Calculated properties

[HSE06 on r2SCAN geometries] a-InGaZnO4 cooled at a rate of 270 × 10¹² K/s, O atom (bonded to 2 In and 2 Zn; 3.24 Å from the defect) at interstitial H (charge -1; as H on metal; nearest metals Ga at 1.5 Å, Zn at 2.5 Å, In at 2.6 Å, Zn at 2.9 Å and In at 3.3 Å) (remark: such values missed their lab check; a learned potential made the glass; usually not the lowest form at this charge; the sign means little, as η is near 1): ¹⁷O quadrupole coupling constant (C_Q) = 2.28 MHz